According to PET-MAD-S 1.6 (machine-learned potential), CuSn4 (space group Ccce, #68) (remark: doubtful) has a min. optical phonon freq. at Γ (imag. as negative) of 19.04 1/cm.

At the r²SCAN level, Ge2SeTe (space group Cm, #8) (+1.2% shear strain between [100] and [010]) (remark: doubtful: a label or description may not fit the structure that was computed) shows a calculated bandgap energy of 0.6 eV.

According to revPBE, TaW4CN4 (space group P-6m2, #187) (+3% biaxial strain in the (0001) plane, other dimensions held) (remark: doubtful: the k-mesh, or the interpolation on it, may be too coarse) has an average DOS within approximately ±0.2 eV of the Fermi level of 0.429 states/eV per atom.

At the PBEsol level, L12 NbRu3 (at 2.5 GPa) (remark: without LO-TO splitting) shows a highest optical phonon frequency at Γ of 214 1/cm.

According to r²SCAN, Pb2CoVO6 (space group C2/m) has a maximum local spin moment of 2.940 Bohr magnetons.

According to PBE, PdAuSn8 (space group C222, #21) (-1% biaxial strain in the (001) plane) has a V/N of 25 Å³/atom.

At the MACE-MPA-0 (machine-learned potential) level, orthorhombic LaScO3 (-2.4% biaxial strain in the (001) plane) shows an E_strained − E_unstrained of 12.93 meV per atom and a mean in-plane normal stress in the tension-positive convention of -6.624 GPa.

At the HSE06@PBE level, a freestanding sheet of SnO (+1.5% uniaxial strain along a shortest lattice vector) shows a calculated bandgap energy of 3.9 eV.

According to PW91, LiBiO2 (space group I41/amd, #141) has a calculated E_g (direct) of 0.636 eV.

At the HSE06@PBE level, In2GaAlN4 (space group Aem2, #39) shows a calculated bandgap energy of 1.8 eV.

At the r²SCAN level, c-BN (+2% biaxial strain in the (001) plane, other dimensions held) shows an E_strained − E_unstrained of 13.60 meV per atom and a mean in-plane normal stress in the tension-positive convention of 18.39 GPa.

According to PET-MAD-S 1.6 (machine-learned potential), Pb2AsPS6 (space group C2/m, #12) has a formation energy per atom of -0.1 eV per atom.

According to PBEsol, CdZn4S3Se2 (space group R3m) (remark: without LO-TO splitting) has a highest optical phonon frequency at Γ of 336 1/cm.

At the PBEsol level, YbMn2Sb2 (space group P-3m1, #164) (-3% biaxial strain in the (0001) plane) (remark: 4f moments left out) shows a net magnetic moment μ of 0.0 μ_B/atom.

At the SevenNet-0+D3(BJ) (machine-learned potential) level, HfZr3S8 (space group P-43m, #215) shows an arithmetic mean of the Voigt and Reuss shear moduli of 16.43 GPa, an isotropic Young's modulus in the Voigt–Reuss–Hill (VRH) scheme of 47.21 GPa, a Poisson's ratio (Voigt–Reuss–Hill average) of 0.437, a longitudinal sound speed in the polycrystalline material of 5.490 km s⁻¹, a polycrystalline transverse sound velocity of 1.836 km s⁻¹ and a θ_D from the mean sound velocity of 228.6 K.

According to revPBE, cubic BaZrO3 (space group Pm-3m) (-2.4% uniaxial strain along [111]) has a min. optical phonon freq. at Γ (imag. as negative) of 94.59 1/cm.